Computed values

Formula  Symmetry  System  Method  Remark  Result
Zn2Al  Cmmm  -  r2SCAN  -  D(E) averaged from about 0.2 eV below to about 0.2 eV above EF 0.271 states/eV per atom
CaZn₂PI₃  Pm, monoclinic  -  HSE06  -  computed band-gap energy 3.3 eV
SrCd₂PtPb  I4mm, tetragonal  on the lattice of SrMg2PtPb  r2SCAN  without LO-TO splitting  highest optical phonon frequency at Γ 152 cm^-1
MgCdSTe  P3m1, trigonal  -0.5% uniaxial strain along [0001]  HSEsol  -  V/N 28 Å^3/atom